Crystal  Symmetry  System  Method  Seebeck coefficient at 900 K and a carrier concentration of 1e+18 cm⁻³ [μV K⁻¹]  Seebeck coefficient at 900 K and a carrier concentration of 1e+19 cm⁻³ [μV K⁻¹]  Seebeck coefficient at 900 K and a carrier concentration of 1e+20 cm⁻³ [μV K⁻¹]  Seebeck coefficient at 900 K and a carrier concentration of 1e+21 cm⁻³ [μV K⁻¹]
F10 H1 P1 Pb2  P-1  valence-band holes  r2SCAN + spin-orbit coupling  781  582  384  188